Computed values

## cobalt (Co) (P63/mmc, no. 194), freestanding (10-10) thin film (t = 0.64 nm), 6-atomic-layer slab, Co-terminated on both sides with an unrelaxed first interlayer spacing of 0.71 Å
r²SCAN on rescaled PBEsol geometries results
remark: this method missed its lab check on elements' work functions
work function: 4.71 eV

## TiCpCl2 adsorbed on Si-terminated C54-TiSi2(111) precovered with 18.4 Si per nm², cell cross-section 1.36 nm^2
rev-vdW-DF2 results
remark: this method missed its lab check on clean surfaces; the surface itself rearranges; the layer rearranges into a lower form than its reference; an adsorbed state may be short-lived; the layer is metastable
reaction energy to form it from solid titanium and gaseous CH4, HCl and H2: 0.31 eV
weakening of adsorption relative to the clean surface (positive if weaker): -0.95 eV

## the gas-phase reaction SbH2(NCO) → SbH2 + NCO
CCSD(T)//PBE0-D3(BJ) results
remark: not checked against measurements
BDE at 298 K: 307.4 kJ mol⁻¹

## the reaction MoF6* → MoF5* + F* on Si-terminated tetragonal MoSi2(112) precovered with 16.9 Si per nm², 1.24 nm² cell
optB88-vdW//rev-vdW-DF2 results
remark: this method puts whole depositions too far uphill; the layer rearranges into a lower form than its reference; the surface itself rearranges; an adsorbed state may be short-lived; a ligand has nearly left the adsorbed molecule; the layer has a lower arrangement that the search missed
ΔE of reaction with adsorbates at infinite separation: -0.59 eV

## one Li atom on free-standing graphene with a N-substituted C monovacancy (3 N atoms replacing the rim atoms)
r²SCAN+rVV10 results
remark: not checked against measurements; leaving the opening costs more
permeation barrier across the sheet, referenced to the landing site: 1.07 eV

## reaction Ru(EtCp)(dmpd)* → Ru(EtCp)* + dmpd* on Ru(0001) precovered with 7.5 O per nm², 1.59 nm² cell, dmpd: 2,4-dimethylpentadienyl
RPBE//rev-vdW-DF2 results
remark: the path may rise further; only an estimate, as no saddle converged
ETS relative to the gas-phase reactant: 2.57 eV

## the gas-phase dissociation NCl2 → NCl + Cl
PBE0-D3(BJ)//ωB97X-D3(BJ) results
remark: not checked against measurements
bond dissociation energy (BDE) at 0 K: 1.99 eV

## reaction Ir(acac)(CO)2(g) + 3 (CH3)2NNH2(g) → Ir(s) + 3 CH3NCH2(g) + 3 HCN(g) + 4 CO(g) + 13/2 H2(g), acac: acetylacetonate
optB88-vdW//rev-vdW-DF2 results
remark: this method missed its lab check, putting depositions too far uphill
electronic reaction energy ΔEr: 9.52 eV
ΔrG at 200 °C, pi = 1 bar for every gas: -1.11 eV
ΔrG at 300 °C, pi = 1 bar for every gas: -2.90 eV
ΔrG at 400 °C, pi = 1 bar for every gas: -4.70 eV

## reaction Mo(s) + MoOCl3(g) → 3/2 MoCl2(s) + 1/2 MoO2(s)
r²SCAN+rVV10//rev-vdW-DF2 results
remark: this method missed its lab check, putting depositions too far uphill
electronic reaction energy ΔEr: -2.80 eV
ΔrG at 200 °C, pi = 1 bar for every gas: -1.49 eV
ΔrG at 300 °C, pi = 1 bar for every gas: -1.23 eV
ΔrG at 400 °C, pi = 1 bar for every gas: -0.97 eV

## N on O's site in amorphous In-Ga oxide (In:Ga = 1:1), at an O site originally bonded to Ga at 1.88 Å, Ga at 1.93 Å, In at 2.17 Å
r2SCAN results
remark: a learned potential made the glass; not checked against measurements, and a related check on crystals missed; the RPA puts such levels lower in energy; one site in one model
trap depth Ec − Et (+1/-1): 0.51 eV

## (OH + H)/Si(100)-(2×1) at one pair per dimer with all OH along the same edge of the row, reaction O-H* + MgCp2 → O-Mg(C5H5)* + CpH (first ligand exchange), slab area 1.18 nm² per cell
r²SCAN+rVV10 results
remark: its k-points omit Γ, so the gap may be too wide
ε_HOMO of the starting slab relative to the vacuum level: -4.94 eV
position of the initial slab's lowest empty electronic state relative to E_vac: -3.39 eV
energy of the slab's highest occupied state with respect to vacuum after reaction and desorption of any gaseous byproduct: -5.16 eV

## a-InGaO (In:Ga = 1:2), Ga atom (bonded to 6 O; 3.91 Å from the defect) at an O vacancy holding one H (charge -1; as H on metal; the missing O was bonded to 1 In and 3 Ga; nearest metals In at 2.0 Å, Ga at 2.1 Å, Ga at 2.2 Å, Ga at 2.4 Å and Ga at 3.2 Å)
r2SCAN results
remark: such values missed their lab check; a learned potential made the glass; metals trap two of the electrons, and in HSE06 such forms are almost never as stable as charge +1
⁷¹Ga QCC (C_Q): 28.3 MHz
EFG asymmetry parameter η: 0.19

## the gas-phase ion-pair formation e⁻ + FeCl2(CO)2 → FeCl(CO)2⁺ + Cl⁻ + e⁻
B2GP-PLYP-D3(BJ)//ωB97X-D3(BJ) results
remark: not checked against measurements
reaction threshold energy from thermochemistry at 0 K: 7.58 eV

## C2H2 adsorbed on Si-terminated tetragonal WSi2(112)
r²SCAN+rVV10//rev-vdW-DF2 results
remark: the same calculation in rev-vdW-DF2 missed its lab check on binding energies
harmonic Gibbs free energy of adsorption at 10 Pa and 200 °C: -1.26 eV
harmonic Gibbs free energy of adsorption at 10 Pa and 300 °C: -0.99 eV
harmonic Gibbs free energy of adsorption at 10 Pa and 400 °C: -0.73 eV

## amorphous Ga-Zn oxide (Ga:Zn = 1:1), Ga atom (neighbours O at 1.86, 1.92 and 1.93 Å; nearest metal Zn at 2.87 Å; 1.84 Å from the defect) with the most spin in its sphere at an O vacancy holding one H (charge 0; as H on metal; the missing O was bonded to 2 Ga and 2 Zn; nearest metals Ga at 1.8 Å, Ga at 1.8 Å, Zn at 2.3 Å, Zn at 2.3 Å and Zn at 3.5 Å)
LAK on r²SCAN geometries results
remark: not checked against measurements; a learned potential made the glass; the isotropic part lacks core polarization; this form is never the stable one in HSE06
A_iso(⁶⁹Ga): 3082 MHz
smallest-magnitude principal value of the ⁶⁹Ga hyperfine tensor: 3012 MHz
⁶⁹Ga hyperfine coupling Ayy (intermediate-magnitude principal value): 3014 MHz
principal value of A(⁶⁹Ga) with the largest magnitude: 3222 MHz

## aqueous half-reaction [MoO(OH)(H2O)4]²⁺ + H⁺ + e⁻ ⇌ [MoO(H2O)5]²⁺
r²SCAN-D4/SMD//B3LYP-D4 with no outer waters results
remark: the same calculation in ωB97M-V/SMD missed its lab check; the method's mean absolute error on like measurements is 0.26 V
E°_red (vs. SHE): -0.25 V

## the reaction CH3CH2CH2C* → CH3CH2CHC* + H* on N/Ti-terminated TiN(100)
r²SCAN+rVV10//rev-vdW-DF2 results
remark: not checked against measurements
ΔE of reaction with adsorbates at infinite separation: 0.48 eV

## gaseous triisopropoxoaluminium (Al(OiPr)3), O atom (bonded to C and Al; one of 3 alike), isolated molecule
RPBE ΔSCF on r²SCAN+rVV10 geometries results
remark: its lab check passed, but lacked some of these elements
O 1s XPS binding energy on the vacuum scale with single-line experimental calibration: 536.80 eV
O 1s CLS relative to O coordinated to 2 H in an isolated H2O molecule: -3.10 eV

## gas-phase dissociative electron attachment e⁻ + CuCl(SMe2) → Cu(SMe2) + Cl⁻
B2GP-PLYP-D3(BJ)//ωB97X-D3(BJ) results
remark: not checked against measurements
reaction threshold energy from thermochemistry at 0 K: 1.48 eV

## a-Al2O3 (7.2 OH/nm²), reaction [C2H2N3]* + Mo(CO)6 → [C2H2N3]Mo(CO)5* + CO at a full inhibitor layer of 1,2,4-triazole (bound by triazole + OH* → C2H2N3* + H2O; 2.7 per nm²), simulation cell cross-section 1.11 nm²
optB88-vdW//r²SCAN+rVV10 results
remark: not checked against measurements; one patch of a glass that a learned potential made; the slab has a lower form
reaction energy from the separated reactants to the adsorbed products: 0.06 eV
E(separated products) − E(separated reactants): 0.31 eV

## Cl⁻ formation from gaseous AlCl(AsH3) by electron-induced ion-pair dissociation, leaving Al(AsH3)⁺
r²SCAN-D4//ωB97X-D3(BJ) results
remark: not checked against measurements
reaction threshold energy from thermochemistry at 0 K: 7.00 eV

## gaseous S2⁻, doublet, anion of: disulfur
ωB97X-D3(BJ) results
r(S-S): 1.987 angstrom

## molybdenum (Mo) (Im-3m, no. 229), Al randomly substituted for Mo, 3.0 defects per 100 lattice sites, static lattice, directionally averaged
r²SCAN + Kubo-Greenwood on PBEsol geometries results
remark: not checked against measurements
ρ_res: 17.8 μΩ-cm
residual resistivity per unit defect concentration: 5.9 μΩ cm per % of sites

## cluster of 2 platinum atoms on an octahedrally coordinated (1T) SnS2 monolayer, putative global minimum, including any reaction with the surface
rev-vdW-DF2 results
remark: the same calculation in r2SCAN+rVV10 missed its lab check; it reacts with the surface, and a lower structure may well be missing
energy gain per atom on clustering of isolated adatoms (positive if clustering is favourable): 0.26 eV
formation energy per metal atom (reference: bulk metal): 0.59 eV

## c-indium oxide, Mo-for-In substitution (Mo_In), 6-fold O-coordinated In site, mean distance 2.19 Å, total magnetic moment 1 μB for q = +2 and 2 μB for q = +1, metastable configuration for q = +2
HSE06 results
remark: the host also self-traps holes; from an extrapolated curve; such barriers missed their lab check, and real ones can be far lower
classical hole-capture energy barrier from the crossing of the configuration-coordinate curves, initial charge +1: 0.46 eV

## 2×1-reconstructed (100) face of germanium with one hydrogen atom chemisorbed on every dimer atom, band of the skeletal bend at N bonded to two C and Hf (mixed with the skeletal bend at Hf bonded to Ge and three N; the 2nd highest in wavenumber of 3 such; one mode per cell) at the reacting site after the step Ge-H* + Hf(NEtMe)4 → Ge-Hf(NEtMe)3* + HNEtMe, supercell cross-section 1.3 nm²
r²SCAN+rVV10 results
remark: not checked against measurements; this method's intensities are noisy on Si and Ge, and weak ones by twofold or more; the product may have lower forms
IR intensity per cell with the field normal to the surface: 2.2 km/mol

## first intermediate in the aqueous cleavage of the Si-N bond of Si(SiH3)(NH2)2-NHSiH3 (a cluster model of silicon-rich nitride) by HF with H3O⁺, 3 further explicit waters, etchant at 1 mol/L, its parts already together, associative path; at this point: adduct
ωB97M-V/SMD//B3LYP-D4 results
Wiberg bond index of the Si–N bond to the leaving group: 0.84
partial charge on the central Si from IAO population analysis: 1.41 e
IAO atomic charge on the departing N atom: -1.16 e
WBI of the newly formed Si–F bond: 0.46

## amorphous In-Ga-Zn-O (In:Ga:Zn = 10:1:1), O atom (neighbours Zn at 1.98 Å (which has 5 O), In at 2.19 Å (5 O), In at 2.24 Å (6 O), In at 2.37 Å (6 O); 2.38 Å from the defect) at an O vacancy (charge +2; the missing O was bonded to 2 In and 1 Zn; nearest metals In at 2.1 Å, Zn at 2.2 Å, In at 2.6 Å, In at 3.3 Å and In at 3.4 Å)
r²SCAN with a full core hole results
remark: such values missed their lab check; a learned potential made the glass
O K-edge absorption onset shift relative to the same atom without the defect: 0.21 eV
O K-edge absorption centroid shift relative to the same atom without the defect: -0.30 eV

## extra Se atom on the surface of free-standing pentagonal monolayer PdSe2
HSE06 results
remark: such sites, shapes and spins missed their lab check
net spin polarization N_↑ − N_↓ in the +1 charge state: 1 μ_B
net spin polarization N_↑ − N_↓ in the 0 charge state: 0.0 μ_B
net spin polarization N_↑ − N_↓ in the -1 charge state: 1 μ_B

## beta-gallium oxide (C2/m, no. 12), missing Ga atom (V_Ga), charge -1, spin 1, on the Ga site with 4 O at a mean 1.84 Å, about C2h symmetry, nucleus: Ga with 6 O at 1.92 to 2.09 Å, 1.97 Å from the atom with the most spin, mean of 4 alike
DD-PBE0 on HSE06 geometries results
remark: the isotropic part lacks core polarization
Fermi contact term for ⁶⁹Ga: -42.8 MHz
⁶⁹Ga anisotropic hyperfine parameter b (A∥ = a + 2b): -0.24 MHz

## monoclinic hafnium oxide, S-for-O substitution (S_O), 3-fold Hf-coordinated O site, mean distance 2.08 Å, total magnetic moment 0 μB for q = +6 and 1 μB for q = +5, metastable configuration for q = +6
DD-r²SCAN results
remark: it has rearranged away from the named sites; the same atoms are lower as another defect; one charge is never the lowest (negative U); an unsure charge correction; one vibration describes it poorly; the host also self-traps holes; such barriers missed their lab check, and real ones can be far lower
classical hole-capture energy barrier from the crossing of the configuration-coordinate curves, initial charge +5: 0.23 eV
Marcus hole-capture barrier, q = +5: 0.13 eV

## hydroxylated α-cristobalite SiO2(101) (single silanols, 4.9 OH/nm²), Cl atom (in CH3Cl2HfO; bonded to Hf; Cl-Hf 2.39 Å) of the adsorbed product of the step O-HfCl3* + MeOH → O-HfCl2(OMe)* + HCl (earlier: HfCl4 binds at O-H and loses Cl as HCl), surface concentration Γ = 0.61 nm⁻²
r²SCAN+rVV10 results
remark: the product may have lower forms
z − z(top heavy atom of the adsorbate-free surface): 2.2 angstrom